Computed values

Q: What does DFT-PBE give for As replacing Ge in a sheet of Al2GeI2 (1 out of 7)?
A: The near-Fermi-level density of states (DOS, window half-width ≈ 0.4 eV) is 0.224 states/eV per atom.